DFT results

tetragonal Pr₂FeAlO₆ (I4/mmm)
functional: r2SCAN
remark: 4f moments left out
net magnetic moment: 0.0 μB/atom